Simulation summary

Within GGA-PBEsol, Nb4TiC4 (I4/m) is found to have a B0 of 243 GPa.